First-principles data

[r²SCAN+rVV10] Rb2MgHfS4 (#121): volume = 26.6 Å³/atom
[r²SCAN+U] Mn2FeWO6 (#1): density = 6.53 g/cm³, energy above competing phases = 33 meV/atom
[r²SCAN+U] Pt2CrO6 (#14): density = 9.56 g/cm³, energy above competing phases = 13 meV/atom, states at Fermi level = 0.39 per eV per atom
[r²SCAN+U] RbLiFe2O4 (#28): magnetic moment = 0.00 μB/atom
[GGA-PBE] Ba2BiO (I4/m): volume = 34.1 Å³/atom
[r²SCAN+rVV10] HfNTe (#129): magnetic moment = 0.00 μB/atom
[r²SCAN] sodium lutetium sulfide (#164): calculated least direct gap = 3.57 eV
[r²SCAN+rVV10] NaSiB5 (#99): formation energy = -0.04 eV/atom
[r²SCAN] CaMg (#221): formation energy = -0.08 eV/atom
[r²SCAN] LuZr4Pb3Se (P-31m): largest atomic moment = 0.33 μB, magnetisation = 0.03 T, size of the spin polarisation at Fermi level = 25 %, lead of parallel spins over the best other order = 3 meV per magnetic atom
[r²SCAN] LuB2C2 (#127): bulk modulus = 193 GPa
[r²SCAN] V2W3C5 (P-6m2): formation energy = -0.24 eV/atom
[r²SCAN+rVV10] orthorhombic bismuth metasilicate (#36): volume = 13.7 Å³/atom
[HSE] Li2BaSrP2 (#164): calculated least direct gap = 1.84 eV
[r²SCAN] MgTi3CN3 (#221): volume = 9.6 Å³/atom
[HSE] TlHg3O2F3 (#166): calculated band gap = 1.68 eV